compound	theory	remark	result
a single W adatom on one layer of pseudomorphic Nb on W(110)	DFT-PBEsol	not checked against measurements; functionals disagree on its spin; the added element's arrangement is assumed	ΔE_hop, easy direction 0.464 eV
single Mo adatom on Cu-substituted Co(0001) (Cu in 1/4 of the top layer)	r2SCAN+rVV10	not checked against measurements; functionals disagree on its spin; the added element's arrangement is assumed	ΔE_hop, easy direction 0.546 eV; barrier for replacement of a surface-layer atom by the adatom (exchange process) 1.388 eV
a single Mo adatom on Cu(100) with Ta in a quarter of its top layer	r2SCAN+rVV10	not checked against measurements; a lower site may have been missed; the adatom is metastable, as it's lower once it enters or rearranges the surface; it may sink or react before it hops; the adatom is partly embedded, or the surface buckles under it; the added element's arrangement is assumed	ΔE_hop, easy direction 1.152 eV; barrier for replacement of a surface-layer atom by the adatom (exchange process) 0.276 eV
single Co adatom on Ni-substituted Mo(110) (Ni in 1/4 of the top layer)	RPBE	not checked against measurements; the added element's arrangement is assumed	ΔE_hop, easy direction 0.547 eV; barrier for replacement of a surface-layer atom by the adatom (exchange process) 0.873 eV